[detailed balance with unit sticking on rev-vdW-DF2] SiI3CH2CHCH2 adsorbed on the (111) facet of CoSi2 with Si as the terminating layer (remark: this method missed its lab check on binding energies): log₁₀ of the desorption rate coefficient in s⁻¹ at 200 °C = 10.4, log₁₀ of the desorption rate coefficient in s⁻¹ at 300 °C = 12.0, log₁₀ of the desorption rate coefficient in s⁻¹ at 400 °C = 13.1
[RPBE//r2SCAN+rVV10] adsorbate-free GaN(10-10), reaction SiMe3(NMe2) → SiMe3* + NMe2* (dissociative adsorption), in-plane supercell area 0.99 nm² (remark: not checked against measurements): precursor-state adsorption energy before reaction (negative = bound) = -0.08 eV, overall reaction energy, from the separated reactants to the product = -0.13 eV